ordered Sn1.5Si2.5GeC3 [P3m1], (0001) in-plane biaxial strain of -0.8%; r²SCAN+rVV10 (remark: doubtful: a label or description may not fit the structure that was computed); maximum first-shell Si–neighbour separation r_max 1.985 Å